{"formula": "Au4Zn2Al", "sg": "I4/mmm", "xc": "r²SCAN", "atomic volume [Å3/atom]": 17.1}
{"formula": "PbVO3", "sg": "P21/m", "case": "magnetic moments reversed on every other (010) plane", "xc": "mBJ", "net spin moment [μB/atom]": 0.00}